Within DFT-r2SCAN, P at the Σ5 (310)[001] symmetric tilt grain boundary in fcc Rh (most stable interstitial site, one solute atom per 0.91 nm²) (remark: this method missed its lab check) is found to have a segregation energy relative to a substitutional site in bulk Rh (negative = favorable segregation) of -1.80 eV.
Within r²SCAN + T-matrix and Boltzmann transport, Al on C's site in C in Fd-3m (charge +1, 2 unpaired electrons, no free-carrier scattering, 1e20 defects/cm³, 300 K, relaxation-time approximation) (remark: this method missed its lab check on dopants that give free carriers; leaves out scattering by the defect's spin or reorientation; rough, as its spin state depends on the k-points; sensitive to a small gap between the defect's levels) is found to have a 50% accumulation frequency of the lattice thermal conductivity of 5.4 THz and a phonon mean free path at 50% cumulative thermal conductivity of 1300 nm.